Calculated properties

Calculations on Pt at the Ni position in tetragonal TiNiAl5 (space group P4/mmm, #123) (1 in 4) with DFT (PBEsol) yield an average DOS within approximately ±0.4 eV of the Fermi level of 0.487 states/eV per atom. With optB86b-vdW, we obtain for trigonal Hf3ZrSe7Te (space group P3m1, #156) an average DOS within approximately ±0.4 eV of the Fermi level of 0.192 states/eV per atom. Calculations on monoclinic CaGe2P2 (space group C2/m, #12) with LAK yield an average DOS within approximately ±0.4 eV of the Fermi level of 0.089 states/eV per atom. With AM05, we obtain for orthorhombic Ta2MoZnGa (space group Pmc21, #26) an average DOS within approximately ±0.4 eV of the Fermi level of 0.371 states/eV per atom. Calculations on Te substituting for Se in LaPd4Se2 (space group P42/mnm) (1 in 8) with hybrid DFT (HSE06) yield an average DOS within approximately ±0.4 eV of the Fermi level of 0.353 states/eV per atom. With r²SCAN+SOC, we obtain for monoclinic Ba3Au9Sn2 (space group C2/m, #12) an average DOS within approximately ±0.4 eV of the Fermi level of 0.332 states/eV per atom. Calculations on B at the N position (site 3 of 3) in trigonal Hf3Zr2TiN6 (space group P-3m1, #164) (1 in 24) with hybrid DFT (HSE06) yield an average DOS within approximately ±0.4 eV of the Fermi level of 0.272 states/eV per atom. Calculations on Zr substituting for Ti (next to 8 Al, 1 Ta and 3 Ti) in Ti5TaAl6 (space group Cmmm) (1 in 15) with hybrid DFT (HSE06) yield an average DOS within approximately ±0.4 eV of the Fermi level of 0.506 states/eV per atom. Calculations on a neutral interstitial N atom in tetragonal Rh2Pt9Au (space group P4/mmm, #123) (24-atom cell) with DFT (PBEsol) yield an average DOS within approximately ±0.4 eV of the Fermi level of 1.279 states/eV per atom. With HISS, we obtain for rhombohedral Zr2V3W (space group R-3m, #166) an average DOS within approximately ±0.4 eV of the Fermi level of 1.171 states/eV per atom. With hybrid DFT (HSE06), we obtain for Ni2Co8Pt (space group C2/m) (remark: doubtful: the run may have ended in a false, metastable or unconverged electronic or spin state) an average DOS within approximately ±0.4 eV of the Fermi level of 0.358 states/eV per atom, a spin polarization P close to the Fermi level of -43.14 % and a highest spin moment of any atom of 2.235 Bohr magnetons. With r²SCAN+SOC, we obtain for monoclinic ScGe2 (space group C2/c, #15) an average DOS within approximately ±0.4 eV of the Fermi level of 0.381 states/eV per atom. Calculations on orthorhombic Fe3RuZn12 (space group Amm2, #38) with DFT (r2SCAN) (remark: not the ground state) yield an average DOS within approximately ±0.4 eV of the Fermi level of 0.397 states/eV per atom, a spin polarization P close to the Fermi level of -32.74 % and a highest spin moment of any atom of 2.441 Bohr magnetons. With HSE12s+SOC, we obtain for trigonal Al (space group P31m, #157) (remark: doubtful) an average DOS within approximately ±0.4 eV of the Fermi level of 0.406 states/eV per atom. With DFT-LDA, we obtain for Au substituting for Ir (site 1 of 2) in TaIr (space group Pmma) (1 in 12) an average DOS within approximately ±0.4 eV of the Fermi level of 0.756 states/eV per atom. Calculations on tetragonal BaPt2As2 (space group I4/mmm, #139) with DFT-LDA yield an average DOS within approximately ±0.4 eV of the Fermi level of 0.458 states/eV per atom.